DFT results

PBEsol on r2SCAN geometries run on Si(100)-(2×1), with one Cl on each dimer atom, one impact of a neutral 25 eV Kr atom, incident along the normal, aimed at a point 0.1 Å from the highest Si atom, on a line that passes 0.75 Å from Cl 1.9 Å above the top and 0.10 Å from Si at the top, slab at 0 K (remark: not checked against measurements; one trajectory, not a mean) finished: ΔE from the pre-impact slab and free projectile to the relaxed slab and everything that left it, at rest = 4.32 eV
r2SCAN+rVV10 on r2SCAN geometries run on fluorinated monoclinic HfO₂(1̄11) with 18.3 × 10¹⁴ F atoms/cm², one impact of a neutral 50 eV Kr atom, normal incidence, aimed 0.1 Å from the highest Hf atom, on a line passing 0.54 Å from an F 1.8 Å above the top and 0.10 Å from an Hf at the top, slab at 0 K (remark: not checked against measurements; one trajectory, not a mean) finished: ΔE from the pre-impact slab and free projectile to the relaxed slab and everything that left it, at rest = 8.04 eV
RPBE on r2SCAN geometries run on bare Cu(111), one impact of a neutral 5 eV F atom, incident along the normal, on a line that passes 0.71 Å from Cu at the top and 1.90 Å from Cu at the top, slab at 0 K (remark: not checked against measurements; a longer run might end differently; one trajectory, not a mean) finished: net energy change after the F impact: relaxed slab with the F plus whatever left it at rest, minus pristine slab plus free F = -3.59 eV
RPBE on r2SCAN geometries run on α-quartz SiO2(0001) with 9.7 geminal silanols per nm², after adding 2.8 HF per nm², one impact of a neutral 50 eV Ar atom, incident along the normal, on a line that passes 1.49 Å from H 2.4 Å above the top and 1.65 Å from O 1.6 Å above the top, slab at 0 K (remark: not checked against measurements; a longer run might end differently; one trajectory, not a mean) finished: net energy change after the Ar impact: relaxed slab with the Ar plus whatever left it at rest, minus pristine slab plus free Ar = 2.31 eV
r²SCAN run on NH₂- and NH-containing a-Si₃N₄ in a rearranged atomic configuration, one impact of a neutral 50 eV Ar atom, incidence angle 55° to the normal, impact parameters 1.34 Å (H, 2.4 Å below the top) and 1.36 Å (N, 3.0 Å below the top), 0 K (remark: not checked against measurements; one trajectory, not a mean; a learned potential made the glass) finished: ΔE from the pre-impact slab and free projectile to the relaxed slab and everything that left it, at rest = 1.92 eV
PBEsol on r2SCAN geometries run on unterminated amorphous InGaZnO₄, one impact of a neutral 25 eV Ar atom, impacting along the normal, with in-plane distances of 0.86 Å from O (2.0 Å below the surface top) and 1.02 Å from Zn (2.0 Å below the surface top), at 0 K (remark: not checked against measurements; one trajectory, not a mean; a learned potential made the glass) finished: ΔE from the pre-impact slab and free projectile to the relaxed slab and everything that left it, at rest = 1.39 eV